First-principles data

The (10-13) surface of hcp Hf (P63/mmc) was studied in r²SCAN, where its E_surf equals 2.09 J/m2.